compound & symmetry & case & functional & remark & result \\
\hline
tetragonal SrCuGaN & P4/nmm & - & DFT (r2SCAN) & - & formation enthalpy -0.51 eV per atom \\
Hf3MoRu2 & P4/mmm & - & MACE-MPA-0 (machine-learned potential) & - & bulk modulus 189 GPa \\
triclinic La$_{3}$Y$_{2}$ScTe$_{6}$ & P-1 & S-for-Te substitution (S$_{\mathrm{Te}}$) (next to 3 La, 1 Sc and 2 Y), 1 in every 18 substituted & DFT (LDA) & doubtful: it includes the strain energy of another functional's geometry & energy of substitution -1.49 eV \\
skutterudite BaRu$_{4}$Sb$_{12}$ & - & Os-for-Ru substitution (Os$_{\mathrm{Ru}}$), 1 in every 8 substituted & hybrid DFT (HSE06) & doubtful: it includes the strain energy of another functional's geometry & energy of substitution 0.85 eV \\
orthorhombic HfGeSi$_{2}$O$_{8}$ & Immm & neutral O monovacancy (V$_{\mathrm{O}}$) (next to 2 Si), 36 atoms per supercell & DD-r2SCANH & - & calculated largest eigenvalue gap in the neighborhood of the Fermi level 3.027 eV; calculated occupied-unoccupied gap 3.027 eV \\
rhombohedral Ba$_{2}$BiTaO$_{6}$ & R-3 & neutral O monovacancy (V$_{\mathrm{O}}$), 40-atom cell, μ$_{i}$ = μ$_{i}$(pure element) & DFT-PBEsol & doubtful & ΔE$_{f}$ 4.25 eV \\
SrMgZn & - & (001) thin film, roughly 8 angstroms thick, using the ordered phase's crystallographic axes, outermost strontium atoms replaced by europium & LDA+U+SOC & - & electron work function 2.56 eV \\
monoclinic CaFeO$_{2}$Cl & C2/m & (100) slab, 9.4 Å slab & DFT (r2SCAN) & not the ground state & specific surface energy 0.75 J/m² \\
MgLaPd4In2 & R-3m & - & hybrid DFT (HSE06) & - & near-Fermi-level density of states (DOS, window half-width ≈ 0.2 eV) 0.369 states/eV per atom \\
monoclinic Ti$_{6}$MoCo$_{5}$ & C2/m & Ir-for-Co substitution (Ir$_{\mathrm{Co}}$) (site 2 of 3), 1 in every 15 substituted & DFT-PBEsol & - & near-Fermi-level density of states (DOS, window half-width ≈ 0.4 eV) 0.895 states/eV per atom; near-E$_{F}$ spin polarization 9.25 %; net μ$_{spin}$ per cell 5.179 Bohr magnetons; largest single-site spin moment (m$_{max}$) 0.632 Bohr magnetons \\
trigonal VSn$_{2}$Se$_{6}$ & P-31m & - & rev-vdW-DF2 & doubtful: the cells may differ in a second way, such as a distortion that only some of them made, so their differences needn't come from the stated change & near-Fermi-level density of states (DOS, window half-width ≈ 0.2 eV) 0.524 states/eV per atom \\
Cs3As2Cl9 & P-3m1 & K substituting for Cs (site 2 of 2), 11.1% K & hybrid DFT (HSE06) & - & lattice constant a 7.562 Å; c lattice constant 9.101 Å; average nearest-neighbor distance at the 12-coordinate dopant site 3.722 Å; ΔV$_{atom}$/V$_{atom}$ -0.772 % \\